With SevenNet-0 (machine-learned potential), we obtain for ZrTiN2 (Cm) an energy per atom referenced to the C2 atomic arrangement of -3.577 meV per atom.